DFT results

Be2Zn3S5 (R3m, No. 160), lattice fixed to that of Be2Zn3Se5 by r2SCAN+D4 => hole effective mass (harmonic mean over directions) 0.529 m_e
BiTiF6 (R-3, No. 148), -0.75% [0001] uniaxial strain by DFT (PBEsol) => volume per atom 16.5 A^3/atom
Cu2FeAlO4 (P-3m1, No. 164) by r2SCAN meta-GGA (remark: doubtful: the run may have ended in a false, metastable or unconverged electronic or spin state) => volume per atom 10.0 A^3/atom
MgTa2O6 (C2/m) by DFT (PBEsol) => enthalpy of formation -2.87 eV/atom
Sc4RuCo3 (P4/mmm, No. 123) by SevenNet-l3i5 (machine-learned potential) => K0 128 GPa
Ru5Co7 (P3m1, No. 156) by DFT (PBEsol) => density of states within about 0.4 eV of the Fermi energy 1.073 states/eV per atom, spin polarization around the Fermi energy -19.47 %, max. atomic spin moment ms 1.761 μB
CaCu2Sn2 (C2/m, No. 12) by DFT-LDA => calculated Eg 0.00 eV
NaErTe2 (R-3m, No. 166) by TASK => total magnetic moment per atom 0.73 Bohr magnetons per atom
Cd4STe3 (P-43m, No. 215), lattice fixed to that of Hg4STe3 by HSE06 hybrid DFT => electron effective mass m* 0.11 m_e
MgLa2ZrO6 (R-3, No. 148), +0.5% (0001) biaxial strain by WC => calculated Eg 4.26 eV
C4H4N6S2 (C2/c, No. 15) by rVV10 (remark: doubtful: two programs disagree under rVV10) => electron effective mass m* 5.70 m_e
Ba3ScAlO6 (Cmmm, No. 65) by vdW-DF2 => hole effective mass (harmonic mean over directions) 1.399 m_e
LiZr4In (Cmmm, No. 65) by DFT (PBEsol) => elastic Debye temperature θD 250.7 K
Sr3PbHf2O9 (P-3m1, No. 164) by SCAN => volume per atom 14.2 A^3/atom
K5PdAgO2 (P4/mmm, No. 123) by DFT (PBEsol) => calculated Eg 0.00 eV
CuZnS2O8 (C2/m), +0.75% biaxial strain in the (001) plane by DFT (PBEsol) => volume per atom 11.2 A^3/atom
SrSnF6 (R-3) by PET-MAD-S 1.6 (machine-learned potential) (remark: doubtful: it relaxed to a cell whose proportions differ from the given one's by over 8%) => enthalpy of formation -3.34 eV/atom
Mg4Te2I3Br (Cm, No. 8) by HSE06+D3(BJ) => K0 28 GPa
Be3HgZn3Te7 (R3m) by DFT (PBEsol) => enthalpy of formation -0.29 eV/atom
N (Immm), at 1.5 GPa by HSE06+D3 => strong-absorption edge at α = 10 × 10⁴ cm⁻¹ 10.04 eV, reflectance (589 nm) 2.952 %, index of refraction at 589 nm 1.415, absorption index k at 589 nm 0.000, index of refraction at 193 nm 1.507, absorption index k at 193 nm 0.000 [measured: N2 (solid) at ambient pressure: refractive index 1.22 (at 488 nm, 60 K)]
Cs2ScAgH6 (Fm-3m) by DFT (PBEsol) => enthalpy of formation -0.13 eV/atom
Mn4TaNbO9 (P3c1, No. 158), lattice fixed to that of Mg4TaNbO9 by HSE06 hybrid DFT => total magnetic moment per atom 1.33 Bohr magnetons per atom
BeSiN2 (beryllium silicon nitride) (P3m1, No. 156) by r2SCAN meta-GGA => calculated density 3.209 g cm⁻³, mean nearest-neighbor separation 1.718 Å [measured: BeSiN2 (wurtzite, P63mc): density 3.24 g/cm³ (calculated from lattice parameters, X-ray)]
MgCd2Zn4Te7 (R3m, No. 160), +0.75% (0001) biaxial strain by r2SCAN meta-GGA => lattice strain perpendicular to the (0001) planes -0.487 %
YMnPtP2 (I-4m2, No. 119) by SCAN+rVV10 => density of states within about 0.2 eV of the Fermi energy 0.403 states/eV per atom
PuIr2Si2 (P4/nmm, No. 129), +2.25% [110] uniaxial strain by optB86b-vdW (remark: not the ground state) => total magnetic moment per atom 0.99 Bohr magnetons per atom
BaLi2GeS4 (I-42m, No. 121) by DD-PBE0 => calculated Eg 3.51 eV [measured: band gap 3.66 eV (tetragonal)]
Fe5Ni3 (I4/mmm, No. 139) by DFT (PBEsol) => volume per atom 11.1 A^3/atom
Cs5AuO2Se (P4/mmm, No. 123) by r2SCAN meta-GGA => volume per atom 37.8 A^3/atom
CuSn2 (Fm-3m), on the lattice of IrSn2 by HSE06 hybrid DFT => isotropic aggregate VP 3.628 km/s, vt (polycrystal) 1.281 km/s, elastic Debye temperature θD 156.4 K
C5H4N2O2 (P2_1/m, No. 11) by r2SCAN+rVV10 (remark: doubtful) => electron effective mass m* 2.98 m_e
TaVAl6 (Amm2, No. 38) by DFT (PBEsol) => density of states within about 0.4 eV of the Fermi energy 0.246 states/eV per atom, total-energy difference E − E(ordered P4/mmm) 1.567 meV atom⁻¹